Simulation summary

r2SCAN run on TaMnB (space group P-62m, hexagonal) finished: enthalpy of formation = -0.57 eV atom⁻¹
r2SCAN run on Ca2IrSn8 (space group P4/mmm, tetragonal) finished: nearest-neighbour Ir–Sn distance = 2.80 Å, closest Sn–Sn contact distance = 3.04 Å, nearest-neighbour Ca–Sn distance = 3.31 Å
r2SCAN run on BaNiHfS3 (space group P21/m, monoclinic) finished: ⟨V_Bader⟩(Ba) = 25.9 Å^3, ⟨V_Bader⟩(Ni) = 12.3 Å^3, ⟨V_Bader⟩(Hf) = 12.7 Å^3, ⟨V_Bader⟩(S) = 25.8 Å^3
r2SCAN run on Ti3Pd2Zn2 (space group R-3m, rhombohedral) finished: cell volume per atom = 15.0 A^3/atom
r2SCAN run on Mn5Al2B2 (space group Cmce, orthorhombic) finished: modulus of rigidity = 91.6 GPa, modulus of elasticity = 220 GPa, Poisson ratio (ν) = 0.20, crystallographic density Dx = 5.67 g/cm3, bulk modulus −V(∂P/∂V) = 122 GPa, universal anisotropic index = 0.31
r2SCAN+rVV10 run on Rb3PrTb2S6 (space group C2/m, monoclinic) finished: me* = 0.55 m0
r2SCAN run on Pd6PtCu2 (space group P42/mnm, tetragonal) finished: principal EFG component Vzz at the Cu site = 0.22 ×10²¹ V/m², EFG asymmetry parameter η at the Cu site = 0.40, modulus of the copper nuclear quadrupole coupling e²Qq/h = 1.17 MHz, highest nuclear quadrupole resonance frequency of copper = 0.602 MHz
r2SCAN run on Hf3Zr2In2 (space group C2/m, monoclinic) finished: spectral width of the hyperbolic regime = 0.00 eV, average interband dielectric loss factor ε″ over the 800–2500 nm band = 41
r2SCAN+rVV10 run on tellurium dioxide (space group C2/c, monoclinic) finished: principal EFG component Vzz at the Te site = -50.3 ×10²¹ V/m², EFG asymmetry parameter η at the Te site = 0.40, principal EFG component Vzz at the O site = 10.5 ×10²¹ V/m², EFG asymmetry parameter η at the O site = 0.74, modulus of the oxygen nuclear quadrupole coupling e²Qq/h = 6.50 MHz, highest nuclear quadrupole resonance frequency of oxygen = 1.80 MHz
r2SCAN run on Sr2YbIrO6 (space group P21/c) finished: absolute value of the spin moment μS at the Yb site (SOC included) = 0.80 Bohr magnetons, absolute value of the spin moment μS at the Ir site (SOC included) = 0.77 Bohr magnetons, spin contribution to the total magnetic moment with SOC = 2.67 μB per formula unit
r2SCAN run on Sc2RuSn2 (space group C2/m) finished: reflectance (λ = 450 nm) = 45 %, reflectance (λ = 550 nm) = 51 %, reflectance (λ = 633 nm) = 53 %, reflectance (λ = 650 nm) = 53 %
r2SCAN run on MgV2Ir3Sb3 (space group Cc, monoclinic) finished: ⟨V_Bader⟩(Mg) = 5.7 Å^3, ⟨V_Bader⟩(V) = 11.0 Å^3, ⟨V_Bader⟩(Ir) = 24.8 Å^3, ⟨V_Bader⟩(Sb) = 22.7 Å^3
r2SCAN+U run on Ca2CrTa2O8 (space group P-1, triclinic) finished: average spin moment per Cr atom including induced moments = 4 Bohr magnetons
r2SCAN+U run on Rb3Mn2F7 (space group I4/mmm, tetragonal) finished: hole effective mass in the ab plane = 28 m0
r2SCAN run on YNi3Ge2 (space group C2/m, monoclinic) finished: cell volume per atom = 14.8 A^3/atom
HSE06 run on tin monophosphide (space group P-3m1, trigonal) finished: calculated energy gap = 0.00 eV
r2SCAN run on behoite (beryllium hydroxide) finished: E(VB) − E(VB−1) = 0.01 eV
r2SCAN run on La2Pt8Ge (space group Amm2, orthorhombic) finished: enthalpy of formation = -0.95 eV atom⁻¹
r2SCAN run on TiPd12Cu3 (space group P4/mmm, tetragonal) finished: nearest-neighbour Pd–Cu distance = 2.71 Å, closest Pd–Pd contact distance = 2.71 Å, nearest-neighbour Ti–Pd distance = 2.73 Å
r2SCAN+rVV10 shifted to the HSE06 gap run on Rb2TaNiS4 (space group Fddd, orthorhombic) finished: calculated absorption onset energy minus bandgap = 0.00 eV, photon energy at which the direct absorption coefficient reaches 10 μm⁻¹ = 2.57 eV, α_direct at λ = 589 nm = 0.00 per μm, theoretical maximum power conversion efficiency of a 0.5 μm thick solar cell from direct absorption = 7.9 %
r2SCAN+rVV10 run on β-CsBiS2 finished: hole effective mass at 2 degrees from the direction perpendicular to the ab plane = 1.1 m0, hole effective mass along the b axis = 2.2 m0, hole mass 2° off the a-axis = 5.4 m0
r2SCAN run on ThRu3Si2 (space group P6/mmm, hexagonal) finished: modulus of the ruthenium nuclear quadrupole coupling e²Qq/h = 88.4 MHz, highest nuclear quadrupole resonance frequency of ruthenium = 26.4 MHz, principal EFG component Vzz at the Si site = -2.82 ×10²¹ V/m², EFG asymmetry parameter η at the Si site = 0.00
HSE06 run on Na2PuSnS4 (space group P2/m, monoclinic) finished: calculated energy gap = 0.00 eV
r2SCAN run on MgZr3Zn2 (space group P4/mmm, tetragonal) finished: ⟨V_Bader⟩(Mg) = 7.0 Å^3, ⟨V_Bader⟩(Zr) = 21.6 Å^3, ⟨V_Bader⟩(Zn) = 21.1 Å^3